First-principles data

When a bilayer of α-In2Se3-type Ga2Te3 (fourfold side up) on α-In2Se3-type Ga2Te3 (fourfold side down) sliding from AbBcA BaCcB to AbBcA CbAaC stacking (sites lettered from the bottom, anions in capitals) is calculated with HSE06-D3(BJ) on r²SCAN+rVV10 geometries (remark: not checked against measurements; a layer's own planes slip at some shifts, so it may keep its form only by symmetry), the change in the electrostatic potential jump, upper minus lower vacuum is -127.7 mV and the switchable vertical polarization in 2D (half the absolute difference in areal dipole density between the two states) is 0.565 pC/m.